DFT-PBE gives a neutral Ge antisite on the Si site in GeSi₂N₄ in I-42d (28-atom cell) an average outward displacement of the defect's nearest neighbors of 0.096 angstrom and a largest displacement of a host atom of 0.098 angstrom.
DFT-PBEsol predicts that a neutral Zn-on-Mg antisite in MgZn2O3 in Imm2 (under +1% of biaxial strain in the (100) plane ({110} on the underlying cubic axes), 30-atom cell) has an average outward displacement of the defect's nearest neighbors of 0.008 angstrom and a largest displacement of a host atom of 0.015 angstrom.
DFT (LDA) gives a neutral Al antisite on the As site (4-fold site) in AlB₃P₂As₂ in R3m (32-atom cell) an average outward displacement of the defect's nearest neighbors of 0.078 angstrom and a largest displacement of a host atom of 0.080 angstrom.
DFT-PBEsol predicts that a neutral Sb vacancy in gallium antimonide (GaSb) (32-atom cell) has an average outward displacement of the defect's nearest neighbors of -0.717 angstrom and a largest displacement of a host atom of 0.717 angstrom.
rev-vdW-DF2 predicts that a neutral Sb-on-Sn antisite in SnBiSbTe4 in R3m (28-atom cell) has an average outward displacement of the defect's nearest neighbors of -0.035 angstrom and a largest displacement of a host atom of 0.042 angstrom.
DFT-PBE gives a neutral N vacancy in ordered Al₀.₇₅In₀.₂₅N in P-43m (32-atom cell) an average outward displacement of the defect's nearest neighbors of 0.013 angstrom and a largest displacement of a host atom of 0.418 angstrom.
DFT-PBE gives a neutral Cl vacancy (next to 5 Ag and 1 Na) in NaAg₃Cl₂Br₂ in P4mm (32-atom cell) an average outward displacement of the defect's nearest neighbors of -0.559 angstrom and a largest displacement of a host atom of 1.160 angstrom.
DFT-PBEsol predicts that a neutral Ge vacancy (site 6 of 8) in Ge₄Si₃ in R3m (42-atom cell) has an average outward displacement of the defect's nearest neighbors of -0.452 angstrom and a largest displacement of a host atom of 0.486 angstrom.
DFT-PBEsol predicts that a neutral As vacancy (site 2 of 5) in ordered Ga₀.₈Al₀.₂As in R3m (30-atom cell) has an average outward displacement of the defect's nearest neighbors of -0.220 angstrom and a largest displacement of a host atom of 0.746 angstrom.
PBE+D3(BJ) gives a neutral S vacancy (site 2 of 7) in Nb₂W₂S₇Se in Pm (24-atom cell) an average outward displacement of the defect's nearest neighbors of -0.097 angstrom and a largest displacement of a host atom of 0.164 angstrom.
DFT-PBEsol predicts that a neutral As vacancy (next to 2 Al and 2 In) in InGaAlAs3 in Imm2 (30-atom cell) has an average outward displacement of the defect's nearest neighbors of -0.276 angstrom and a largest displacement of a host atom of 0.571 angstrom.
DFT-PBEsol predicts that a neutral Nb vacancy in YNbB4 in Pmmm (24-atom cell) has an average outward displacement of the defect's nearest neighbors of 0.036 angstrom and a largest displacement of a host atom of 0.070 angstrom.
DFT-PBEsol predicts that a neutral O vacancy (site 1 of 4) in yttrium niobium oxide (YNbO₄) in P2₁ (24-atom cell) has an average outward displacement of the defect's nearest neighbors of 0.029 angstrom and a largest displacement of a host atom of 0.160 angstrom.
DFT-PBE predicts that a neutral As vacancy (next to 3 La and 3 Sb) in LaSb₂As₃ in P-6m2 (24-atom cell) has an average outward displacement of the defect's nearest neighbors of -0.053 angstrom and a largest displacement of a host atom of 0.415 angstrom.
PBE+D3(BJ) predicts that a neutral Zr vacancy in ordered Zr₀.₅Ti₀.₅S₂ in P-3m1 (24-atom cell) has an average outward displacement of the defect's nearest neighbors of -0.045 angstrom and a largest displacement of a host atom of 0.047 angstrom.
DFT-PBEsol predicts that a neutral In vacancy (next to 1 As and 3 P) in ordered InP₀.₇₅As₀.₂₅ in Amm2 (32-atom cell) has an average outward displacement of the defect's nearest neighbors of -0.321 angstrom and a largest displacement of a host atom of 0.569 angstrom.